- antimony tritelluride, Sb primary knock-on atom (PKA), tetradymite, CN = 6 (Te), 140-atom cell, T = 0 K, r2SCAN+rVV10 cell parameters, knock-on direction ≈3° off [11-20] and 43° off the line to a bonded neighbour, straight path missing the Sb atom 4.3 Å ahead by 0.2 Å: r2SCAN molecular dynamics (remark: not checked against measurements; an atom ends near the limit at which its site counts as vacant) minimum recoil energy to create a vacancy–interstitial pair of either the recoiling atom or another atom 7.24 eV